First-principles data

r2SCAN meta-GGA predicts that antifluorite potassium telluride has a formation energy of -1.23 eV/atom.
r2SCAN meta-GGA gives rhombohedral BaZn3V2O10H2 (R-3m) a formation energy of -2.18 eV/atom.
rev-vdW-DF2 gives YBi2Te (Cmcm) a formation energy of -0.70 eV/atom.
r2SCAN+rVV10 gives rhombohedral LaLiTe2 (R-3m) a formation energy of -1.59 eV/atom.
r2SCAN+rVV10 gives Ag2CuTaTe4 (P-42m) a formation energy of -0.25 eV/atom.
r2SCAN meta-GGA predicts that monoclinic strontium gallate (SrGa2O4) (P21) has a formation energy of -2.45 eV/atom.
r2SCAN meta-GGA gives Sc3Fe3SiAs2 (P-62m) a formation energy of -0.82 eV/atom.
r2SCAN meta-GGA predicts that SiN (Pbca) has a formation energy of -0.97 eV/atom.
r2SCAN meta-GGA gives TlMo2N4 (I-4) a formation energy of -0.17 eV/atom.
r2SCAN meta-GGA gives tetragonal ZnBi2O6 (P42/mnm) a formation energy of -1.05 eV/atom.
optB86b-vdW gives rhombohedral In2SeS (R3m) a formation energy of -0.51 eV/atom.
DFT-LDA gives tetragonal AlNaSiS4 (I-4) a formation energy of -1.01 eV/atom.